Computed values

Q: What does ωB97X-D3(BJ) give for the gas-phase reaction MoH2Cp2 + cyclo[NHSiH2NHSiH2] → MoH(cyclo[NSiH2NHSiH2])Cp2 + H2 (second reactant: a molecular model of a silazane ring of two Si; surface modeled: silicon nitride) (remark: a structure keeps a stray imaginary mode)?
A: The reaction entropy at 298 K and 1 bar is -44.0 J/(mol K) and the zero-point contribution to the reaction enthalpy is -18.6 kJ/mol.

Q: What does ωB97X-D3(BJ) give for the gas-phase ligand exchange SiH(OCH3)3 + BH3 → SiH2(OCH3)2 + BH2OCH3?
A: The reaction entropy at 298 K and 1 bar is 10.7 J/(mol K) and the zero-point contribution to the reaction enthalpy is 7.7 kJ/mol.